First-principles data

Task: estimate the HSE result for the (100) facet of tetragonal Y$_4$CS$_3$ (space group I4/mmm) (film thickness 8.1 Å).
Answer: work function 2.29 eV

Task: estimate the DFT-LDA result for the (101) surface of CrAl (space group P4/nmm) (10.6 Å film).
Answer: work function 4.11 eV

Q: What does r²SCAN give for the (110) surface of Fe5Pt2PdNi2 (space group Pmmm) (8.5 Å film)?
A: The work function is 4.92 eV.

Task: estimate the vdW-DF3-opt2 result for a (100) film of HfZrZn4 (about 8 Å thick ({11-20} on the underlying hexagonal axes)).
Answer: work function 4.66 eV

Task: estimate the r²SCAN result for the (110) surface of Nb5Ir4Pd (space group P4/mmm) (8.0 Å film).
Answer: work function 4.27 eV

Task: estimate the optB88-vdW result for a film with its surfaces parallel to the (010) planes of MgLa$_2$IrO$_6$ (thickness of about 8 Å, with substitution of the outermost O by Se).
Answer: work function 4.72 eV

Task: estimate the GGA-PBEsol result for the (100) surface of PtCu2Al (space group I-4m2) (3.7 Å film).
Answer: work function 4.68 eV

Q: What does HSE give for the (110) facet of tetragonal Y$_4$AgZn (space group P4/mmm) (film thickness 5.0 Å)?
A: The work function is 2.97 eV.

Q: What does GGA-PBEsol give for the (100) facet of tetragonal BaCa$_2$Au$_2$ (space group I4/mmm) (film thickness 4.8 Å)?
A: The work function is 2.36 eV.

Q: What does GGA-PBEsol give for the (010) surface of Ir2NiCu2Al5 (space group Amm2) (4.2 Å film)?
A: The work function is 4.85 eV.

Task: estimate the GGA-PBEsol result for the (110) facet of tetragonal V$_4$Mo$_4$Cr (space group I4/mmm) (film thickness 6.4 Å).
Answer: work function 4.81 eV

Task: estimate the DFT-LDA result for a two-dimensional structure of orthorhombic NbCoTe$_2$ (space group Cmce) (N = 2 layers).
Answer: work function 4.68 eV